DFT results

- free-OH-terminated a-SiO₂ with 0.7 HCl/nm² adsorbed (rearranged structure), reaction HCl(g) → HCl(surface, split or whole), 1.45 nm² cell: RPBE//r2SCAN+rVV10 (remark: not checked against measurements; a rebuilt layer, which a real surface needn't reach; its edge-sharing tetrahedra may be unusually reactive; one patch of a glass that a learned potential made) average reaction energy from zero to this coverage -1.03 eV